Simulation summary

Compound	Space group	Functional	Result
Na4S5Si2	P-1, #2	r²SCAN shifted to the HSE06 gap	onset of direct absorption at 1 per μm 4.33 eV; theoretical onset above band gap 0.13 eV; onset of direct absorption at 10 per μm 4.64 eV; direct absorption at 589 nm 0.00 per μm; efficiency of an ideal solar cell 0.5 μm thick by direct absorption 0.0 %
F7Fe5O3	C2, #5	r²SCAN+U	energy of formation -2.25 eV per atom